Computed values

Mg2PtAg3O6, (010) surface slab, ~14 Å thick ({11-20} of the parent hexagonal lattice), outermost Mg replaced by Ca / HSE06 / calculated bandgap energy: 0.00 eV
Zr2Sn(100) slab (P4/nmm, tetragonal), 4.1 Å thick film / HSE06 / calculated bandgap energy: 0.00 eV
AlVO3 (C2/m, monoclinic) / PBEsol / calculated bandgap energy: 0.00 eV
InAl4P5 (I-4) / AM05 / calculated bandgap energy: 1.60 eV
UPAs (P4/nmm, tetragonal) / PBEsol / calculated bandgap energy: 0.00 eV
MgCoAs(010) slab (Pnma, orthorhombic), 3.9 Å thick film / HISS (remark: doubtful) / calculated bandgap energy: 0.57 eV
Zr3TaSi2 (Fmm2), (110) surface, 4.5 Å film / r2SCAN / calculated bandgap energy: 0.00 eV
MoCo8 (I4/mmm) / PBEsol / calculated bandgap energy: 0.00 eV
La2Rh2Au (P4/mbm, tetragonal) / HSE06 / calculated bandgap energy: 0.00 eV
CuHg2BSe4 (C2, monoclinic) / HSE06 / calculated bandgap energy: 0.73 eV
Au3Sn2Sb, (110) surface slab, thickness t ≈ 13 Å (ordered-cell indices), Si substitution at the outermost Sn sites / HSE06 / calculated bandgap energy: 0.00 eV
ordered In0.5Ga0.5Sb (Pmc21, orthorhombic) / HSE06 / calculated bandgap energy: 0.36 eV; vs expt.: In0.5Ga0.5Sb (alloy, F-43m): band gap 0.34 eV
In4Al4PNAs6 (I-42m, tetragonal) / evGW0@r2SCAN / calculated bandgap energy: 1.04 eV
InSbGeTe4 (R3m, rhombohedral), free-standing 2D crystal, layer number N = 1 / r2SCAN+rVV10 / calculated bandgap energy: 0.52 eV
Ti4Nb2Mo, (001) surface slab, ~12 Å thick ({11-20} of the parent hexagonal lattice), outermost Nb replaced by Ta / PBEsol / calculated bandgap energy: 0.00 eV
Mg4Zr5 (I4/mmm) / HSE06 / calculated bandgap energy: 0.00 eV
InAu (Pm-3m, cubic) / r2SCAN / calculated bandgap energy: 0.00 eV; vs expt.: InAu (phase not stated): band gap 0 eV (a metal, no gap)
Sc2Ta5VRu8 (I4/mmm, tetragonal) / HSE06 / calculated bandgap energy: 0.00 eV
GaAlAsSb(010) slab (Cm, monoclinic), 8.0 Å thick film / HSE03 / calculated bandgap energy: 0.00 eV
Lu2ScHfN4 (Cmmm, orthorhombic) / r2SCAN / calculated bandgap energy: 0.00 eV
Cs4KCuO2S (P4/mmm) / HSE06 / calculated bandgap energy: 2.18 eV
α″-Fe8N(101) slab, 12.4 Å thick film / HSE06 / calculated bandgap energy: 0.00 eV
Ba2SiSe2S2 (P21/m, monoclinic) / PBEsol / calculated bandgap energy: 2.33 eV
FeZn2 (I41/amd, tetragonal) / BEEF-vdW / calculated bandgap energy: 0.00 eV